First-principles data

MoTaSiN in R3m, No. 160 (P = 1.5 GPa) was studied in GGA-PBEsol, where its D(E) averaged from about 0.2 eV below to about 0.2 eV above EF equals 0.486 states/eV per atom and its Fermi velocity averaged over the Fermi surface equals 3.912 10⁵ m/s.
Within GGA-PBEsol, AlBN2 in P-4m2, No. 115 (under biaxial strain of +2% in the (110) plane, other dimensions fixed) is found to have a static dielectric constant κ of 11.0.
Within PET-OMAD-S (machine-learned potential), TlGaTe2 in R-3m is found to have an incompressibility of 44 GPa.
InTlClBr in P4mm, No. 99 (+2% axial strain in the [001] direction) was studied in LDA, where its cell volume per atom equals 27.0 Å3/atom.
A sheet of HfZrSe4 (+3% biaxial strain in its plane) was studied in optB88-vdW, where its wavenumber of the lowest-lying optical phonon at the Brillouin zone centre (negative if imaginary) equals 54.14 cm^-1.
Al7GaP8 in Pm, No. 6 (-1% axial strain in the [010] direction) was studied in r²SCAN, where its hole effective mass (harmonic mean over directions) equals 0.452 m0, its total energy per atom referenced to zero strain equals 0.903 meV atom⁻¹ and its axial stress under uniaxial loading (tensile positive) equals -1.415 GPa.
Al8P7As in Cm (+2% biaxial strain in the (010) plane, other dimensions held) was studied in HSE06@PBE, where its calculated band gap equals 1.17 eV.
Within GGA-PBEsol, Cd5OSe4 in I4/mmm, No. 139 is found to have a cell volume per atom of 20.9 Å3/atom.